Computed values

| crystal | space group | case | functional | result |
|---|---|---|---|---|
| Sr3Mg2Ag2P4 | P-3m1 | - | BLYP | direction-averaged hole mass mh (harmonic mean) 0.147 mₑ |
| orthorhombic perovskite CaZrO3 | - | under uniaxial strain of +1.6% in the [010] direction | r2SCAN | calculated Eg (direct) 4.586 eV |
| Cs2PdMgBr6 | I4/mmm | - | r2SCAN | E_form -1.54 eV/atom |
| NaBeAs | P63/mmc | biaxial ε∥ = -1%, (10-10) plane | PBEsol | static relative permittivity 12.1 |